First-principles data

CoNbP (10-10) surface [P-62m, hexagonal], 5.2 Å film by HISS => electron work function 3.79 eV
AuCr₄GeC₂ (11-20) surface [P-6m2, hexagonal], 5.8 Å film by DFT-PBEsol => electron work function 4.41 eV
InFeZr₂ (110) surface [P4/mmm, tetragonal], 4.4 Å film by DFT-PBEsol => electron work function 3.99 eV
Mn5Fe2Ni3 [P4/mmm], (110) surface, 6.0 Å film by DFT (r2SCAN) => electron work function 4.43 eV